Simulation summary

Within r2SCAN+U, NiGa2O4 (P4122) is found to have a nearest-neighbour Ga–O distance of 1.86 Å and a nearest-neighbour Ni–O distance of 2.04 Å.
Holes in Ca2ScGaS5 (Cmc21, #36) was studied in r2SCAN + SOC, where its Seebeck coefficient at 600 K and a carrier concentration of 1e+18 cm⁻³ equals 663 μV K⁻¹, its Seebeck coefficient at 600 K and a carrier concentration of 1e+19 cm⁻³ equals 465 μV K⁻¹, its Seebeck coefficient at 600 K and a carrier concentration of 1e+20 cm⁻³ equals 276 μV K⁻¹ and its Seebeck coefficient at 600 K and a carrier concentration of 1e+21 cm⁻³ equals 117 μV K⁻¹.
Within r2SCAN+rVV10 and PBEsol+U, AgFe2GaTe4 (I-42m) (remark: signs depend on the cell's orientation) is found to have a piezoelectric stress constant (e14) of 0.10 C/m² and a piezoelectric stress constant (e36) of 0.18 C/m².
La6MoO12 (R-3, #148) was studied in r2SCAN, where its slope of ω(P) for the highest-energy phonon equals 5.0 cm-1/GPa, its Grüneisen parameter γi of the highest-wavenumber mode equals 0.91, its minimum phonon Gruneisen parameter with a low-frequency cutoff of 50 cm-1 equals 0.73 and its modulus of volume elasticity equals 131 GPa.